Q: What does r²SCAN give for the (1 1 0) surface plane of Pb15Zr16O45(TeO3) in P1, #1?
A: The surface formation energy is 0.83 J/m^2.

Task: estimate the r²SCAN result for Mn3Al4Si3 in P4/nmm.
Answer: weighted surface energy γ̄ (Wulff shape) 1.61 J/m^2, dominant facet family's share of the equilibrium crystal shape (ECS) area 43 %, flatness of the Wulff polyhedron 1.88, degree of elongation of the equilibrium particle shape 1, sphericity of the Wulff shape 0.84 and formation energy ΔE_f for a 5 nm crystallite -0.060 eV atom⁻¹

Task: estimate the r2SCAN+rVV10 result for HgZn2BeTe4 in P-42m, #111.
Answer: crystal density 6.29 g/cc, decomposition energy (negative if stable) 27 meV per atom and atomisation energy per atom 2.65 eV atom⁻¹

Q: What does r²SCAN give for the (1 1 1) surface plane of RhPdIn2 in Fm-3m, #225?
A: The surface formation energy is 1.10 J/m^2.

Task: estimate the r2SCAN+rVV10 result for half-Heusler ZrCoSb in F-43m, #216.
Answer: enthalpy of formation -0.78 eV atom⁻¹

Task: estimate the HSE result for Mg3Be8Al6Ge2N16 in P-3m1, #164.
Answer: calculated E_g 3.31 eV

Q: What does r2SCAN+rVV10 give for AgCd2InS4 in Cmmm?
A: The modulus of elasticity in shear is 32 GPa and the modulus of elasticity in tension is 85 GPa.

Task: estimate the r2SCAN+rVV10 result for a neutral Ag vacancy in Cs6Ag3BiTa2Te12 in C2/c (Ag-rich).
Answer: formation energy E_f 0.78 eV

Q: What does r²SCAN give for ZnAlTaO5 in Cc, #9?
A: The crystal density is 7.12 g/cc, the decomposition energy (negative if stable) is 66 meV per atom and the atomisation energy per atom is 6.18 eV atom⁻¹.

Q: What does HSE give for Na5Li(C2O4)3 in P1, #1?
A: The calculated direct gap E_g^dir is 5.07 eV.

Task: estimate the r²SCAN result for the (1 1 2) surface plane of TiMo2Au in P42/mmc, #131.
Answer: E_vac − E_F 4.25 eV

Task: estimate the HSE result for trirutile-type Al2TeO6.
Answer: calculated direct gap E_g^dir 4.41 eV, crystal density 5.35 g/cc and decomposition energy (negative if stable) -124 meV per atom